First-principles data

1. amorphous SiO2 with 4.1 F per nm², etch step (*O)2SiF2 + HCl(g) → (*O)SiClF2 + *OH (HCl breaking the Si-O back bond), at the Si that starts bonded to F at 1.56, F at 1.58, O at 1.60 and O at 1.61 Å, whose 1.61 Å bond breaks, 1.45 nm² cell: HSE06-D3(BJ)//r²SCAN+rVV10 with a ωB97M-V cluster correction (remark: r2SCAN+rVV10 missed its lab check on barriers; one patch of a glass that a learned potential made; one site of one small amorphous model; the surface is metastable, as it has a lower form) activation barrier (from the adsorbed state) 1.62 eV, transition-state energy (relative to the separated reactants) 1.32 eV, reverse barrier 1.09 eV, overall barrier (largest rise from any state to a later one) 1.62 eV
2. amorphous InGaZnO4, O atom (bonded to 1 In, 1 Ga and 2 Zn at 1.91 to 2.25 Å), defect-free, quenched sample 4: LAK on r²SCAN geometries (remark: such values missed their lab check; a learned potential made the glass) quadrupole coupling C_Q of ¹⁷O 3.07 MHz